Computed values

| Compound | Symmetry | System | Functional | Remark | Result |
|---|---|---|---|---|---|
| β-silicon nitride | - | shear strain of +3.38% between the [0001] and [11$\bar{2}$0] directions | LDA | - | energy relative to the unstrained cell 3.700 meV/atom; shear stress 3.424 GPa |
| monoclinic MgZn$_{5}$S$_{2}$Se$_{4}$ | No. 8 | uniaxially strained by -1% along [001] | PBEsol | - | energy relative to the unstrained cell 0.681 meV/atom; uniaxial stress, positive in tension -0.995 GPa |
| beta1-Cu$_{3}$Al | - | uniaxially strained by +2% along [001] | HSE06 | doubtful: the k-mesh, or the interpolation on it, may be too coarse | energy relative to the unstrained cell 0.247 meV/atom; uniaxial stress, positive in tension 0.501 GPa |
| 2H delafossite copper aluminum oxide | - | under biaxial strain of -3.6% in the (11$\bar{2}$0) plane, other dimensions fixed | rigid-ion Morse (force field) | - | energy relative to the unstrained cell 54.38 meV/atom; mean in-plane stress, positive in tension -27.41 GPa |
| cubic Ta$_{3}$NbCo$_{4}$Ge$_{4}$ | No. 215 | uniaxially strained by -0.5% along [110] | rVV10 | - | energy relative to the unstrained cell 0.299 meV/atom; uniaxial stress, positive in tension -1.202 GPa |
| calcite-type gallium borate | - | uniaxially strained by +1.6% along [0001] | LDA | - | energy relative to the unstrained cell 1.577 meV/atom; uniaxial stress, positive in tension 3.769 GPa |
| orthorhombic In$_{2}$Ga$_{3}$P$_{2}$As$_{3}$ | No. 44 | -1% (001) biaxial strain | r2SCAN | - | energy relative to the unstrained cell 1.677 meV/atom; mean in-plane stress, positive in tension -1.139 GPa |
| weberite-type La3TaO7 | Cmcm | +0.5% uniaxial strain along [100] | N12 | - | energy relative to the unstrained cell 0.173 meV/atom; uniaxial stress, positive in tension 0.881 GPa |
| hexagonal LaAuSn | No. 186 | +1% (0001) biaxial strain | OFR2 | - | energy relative to the unstrained cell 2.844 meV/atom; mean in-plane stress, positive in tension 1.449 GPa |
| rhombohedral HfSnPtSe$_{6}$ | No. 146 | +2.4% (0001) biaxial strain | r2SCAN+D3(BJ) | - | energy relative to the unstrained cell 10.34 meV/atom; mean in-plane stress, positive in tension 2.724 GPa |
| cubic perovskite CsHgF$_{3}$ | No. 221 | under biaxial strain of -3.6% in the (111) plane, other dimensions fixed | LDA | - | energy relative to the unstrained cell 26.97 meV/atom; mean in-plane stress, positive in tension -6.585 GPa |
| rhombohedral Cs$_{3}$PS$_{3}$ | No. 160 | ε = +1.5% along [1$\bar{1}$00], all other strain components zero | MACE-MPA-0 (machine-learned potential) | - | energy relative to the unstrained cell 0.504 meV/atom; uniaxial stress, positive in tension 0.296 GPa |